## monoclinic HfO2, vanadium dopant on a Hf site, net spin 0 μB at charge +1 and 1 μB at charge 0
HISS results
remark: the host also self-traps holes; such values missed their lab check
vertical emission energy if radiative (hole capture at charge 0): 0.49 eV
vertical photoionization energy (hole release from charge +1): 2.96 eV

## wurtzite GaN in P63mc, Pt on Ga's site, net spin 2 μB at charge +1 and 3 μB at charge 0
DFT (r2SCAN) results
remark: such energies were too low in their lab check
vertical emission energy if radiative (electron capture at charge +1): 1.21 eV
vertical photoionization energy (electron release from charge 0): 2.18 eV
vertical emission energy if radiative (hole capture at charge 0): 0.18 eV
vertical photoionization energy (hole release from charge +1): 1.15 eV

## HfZrO4 in Pc, Co dopant on a Hf site (Co_Hf), net spin 2 μB at charge +1 and 3 μB at charge 0, in a metastable form at charge 0
hybrid DFT (HSE06) results
remark: the same atoms are lower as another defect; such energies were too low in their lab check
vertical emission energy if radiative (electron capture at charge +1): 3.38 eV

## zinc-blende SiGe in F-43m, Ga on Si's site next to a vacancy of Si, an ordered alloy, net spin 0 μB at charge -1 and 1 μB at charge -2
hybrid DFT (HSE06) results
remark: the same atoms are lower as another defect; the spin is unsure; the pair isn't bound at some charges; such energies were too low in their lab check
vertical emission energy if radiative (electron capture at charge -1): 0.28 eV
vertical photoionization energy (electron release from charge -2): 0.51 eV
vertical emission energy if radiative (hole capture at charge -2): 0.58 eV
vertical photoionization energy (hole release from charge -1): 0.81 eV